Computed values

## Cd1 Cu1 O2 in C2/m, #12
r2SCAN+U results
mean atomic volume: 12 Å3/atom

## Cs1 Fe1 O2 in C2/c, #15
r2SCAN+U, by a search for non-collinear orders results
net magnetic moment (non-collinear calculation): 0.00 μB per formula unit

## C1 Nb3 in C2/m, #12
r²SCAN results
ΔH_f: -0.4 eV/atom

## KTlBr4 in Pnna
HSE06 results
mean atomic volume: 39 Å3/atom